Calculated properties

Within r2SCAN with semicore states, a Zn atom (bonded to 4 O at 1.86 to 2.06 Å) in amorphous InGaZnO$_{4}$ with a low mass density of 5.53 g cm⁻³ (defect-free, quenched sample 3) (remark: such values missed their lab check; a learned potential made the glass) is found to have a quadrupole coupling C_Q of ⁶⁷Zn of -28.6 MHz.